Calculated properties

Q: What does DFT (PBEsol) give for a monoclinic Sr₂Zr₃O₈(1 1 0) slab (C2/m) (5.6 Å film)?
A: The calculated smallest direct gap is 3.752 eV.

Q: What does SevenNet-0 (machine-learned potential) give for neutral V_Pt (site 3 of 7) in monoclinic Pt₁₁In₅ (P2/m) (32-atom cell, Pt-rich)?
A: The formation energy is 0.77 eV.

Task: estimate the r2SCAN+D3(BJ) result for neutral Se_S (next to 2 Hf and 1 Ti) in monoclinic HfTiS₂Se₂ (Pm) (24-atom cell, from the pure elements).
Answer: formation energy 0.49 eV

Task: estimate the vdW-DF result for neutral V_Pd (6-fold site) in rhombohedral CaPdNi₂ (R3̄m) (36-atom cell).
Answer: density of states within about 0.4 eV of the Fermi level 0.983 states/eV per atom, spin polarisation near the Fermi level -31.65 %, net spin moment of the cell 6.54 μB and largest spin moment on one atom 0.374 μB